Computed values

Crystal	Symmetry	System	Functional	Remark	Conduction-band effective mass [mₑ]
In₂S₂Se	#166	-	DFT-LDA	-	0.21
HfTiSnS6	Cm	sheet, 3 layers	r²SCAN+D3(BJ)	-	0.57
MgPb₂Sn₂Se₅	#44	-	LAK	-	0.22
Cu₂CdSiS₄	#121	-	DFT-LDA	-	0.17
Ca₂Nb₂O₇	#12	-	r²SCAN+rVV10	doubtful	2.70
TlSbF6	C2/m	-	DFT-LDA	doubtful	0.99
Ca₂ZrSnN₄	#10	-	r2SCAN meta-GGA	-	0.42
K₂CdSbH	#11	-	DFT (PBEsol)	-	0.28
FrNaLiP	#31	-	DFT (PBEsol)	-	0.11
Li₂Ta₅NbO₁₆	#7	-	DFT (PBEsol)	doubtful	1.90
CaTlSCl	#160	free-standing 2D crystal, 2 layers	DFT-LDA	-	0.97
Ga₂Se₃	#12	free-standing 2D crystal, 1 layer	DFT-LDA	-	0.19
TlIn₂N₃O₆	#5	-	r2SCAN meta-GGA	-	0.95
FeTa₂S₆	#8	-	BEEF-vdW	doubtful	1.53
Ag₂CdSnS₃Se	#8	-	r2SCAN meta-GGA	-	0.10
Cr2Cu2SbS6	C2/m	-	r2SCAN meta-GGA	-	2.34
Mg₄Ga₂BiSbN₈	#6	-	r2SCAN meta-GGA	-	0.15
Zn7S3Te4	Imm2	-	r2SCAN meta-GGA	-	0.15
Pb₆SeS₂Br₆	#12	-	r²SCAN+rVV10	-	0.30
Ge₃As₂P	#12	free-standing 2D crystal, 2 layers	HSE06+D3(BJ)	-	0.28
CsBrF₆	#148	-	DFT-LDA	-	2.47
CsRb₂TcO₄	#121	-	SG4	-	1.18
Sr₂SnTiO₆	#225	-	DFT (PBEsol)	doubtful	3.04
InGaAl₃Sb₅	#44	-	r²SCAN+SOC	-	0.10